First-principles data

1. ZnO, Pd atom occupying a Zn lattice site (PdZn), charge 0, spin 1, about Cs symmetry, nucleus: Pd with 4 O at 2.12 to 2.14 Å, part of the defect and with the most spin: DD-PBE0 on HSE06 geometries (remark: transition-metal guests' couplings missed their lab check; the orbital term is left out, and may be large) A_iso(¹⁰⁵Pd) 84.1 MHz, Pd-105 anisotropic hf coupling b (A_parallel = a_iso + 2b) -7.18 MHz
2. alpha-Al2O3 (space group R-3c), Pd atom occupying an Al lattice site (PdAl), charge -2, spin 1/2, about C1 symmetry, nucleus: Pd with 6 O at 2.07 to 2.43 Å, part of the defect and with the most spin: PBEsol on HSE06 geometries (remark: transition-metal guests' couplings missed their lab check; the orbital term is left out, and may be large) A_iso(¹⁰⁵Pd) 62.8 MHz, Pd-105 anisotropic hf coupling b (A_parallel = a_iso + 2b) -41.3 MHz